Simulation summary

tetragonal CrTe (chromium monotelluride) [P4<sub>2</sub>/mmc] / DFT (r2SCAN) / magnetic moment: 2.00 μ_B/atom [experiment: CrTe (P63/mmc): saturation moment per atom 1.2 μB (extrapolated to 0 K)]
monoclinic CsBeVS<sub>3</sub> [P2<sub>1</sub>/m] / DFT (r2SCAN) / site magnetic moment (max.): 1.74 Bohr magnetons / saturation magnetisation μ_0M_s: 0.00 T / FM stabilisation energy against the most favourable competing order: -3 meV per magnetic atom
orthorhombic Ca<sub>2</sub>YP [Pnma] / DFT (r2SCAN) / average volume per atom: 29.4 A^3/atom
orthorhombic TaW<sub>2</sub>N<sub>5</sub> [Pca2<sub>1</sub>] / DFT (r2SCAN) / magnetic moment: 0.00 μ_B/atom
orthorhombic FeSi<sub>3</sub> [Fmmm] / DFT (r2SCAN) / crystallographic density D<sub>x</sub>: 4.38 g/cc / energy relative to competing phases: 90 meV/atom / E<sub>coh</sub>: 4.79 eV per atom / total density of states (TDOS) at E<sub>F</sub>: 0.26 per eV per atom
cubic YCu<sub>4</sub>Au [F-43m] / DFT (r2SCAN) / crystallographic density D<sub>x</sub>: 10.16 g/cc / energy relative to competing phases: -15 meV/atom / E<sub>coh</sub>: 4.19 eV per atom / total density of states (TDOS) at E<sub>F</sub>: 0.55 per eV per atom
rhombohedral FrDy<sub>2</sub>AlO<sub>5</sub> [R32] / DFT (r2SCAN) / crystallographic density D<sub>x</sub>: 7.74 g/cc / energy relative to competing phases: 59 meV/atom
NdRu2O5 [C2/c] / DFT (r2SCAN) / average volume per atom: 11.3 A^3/atom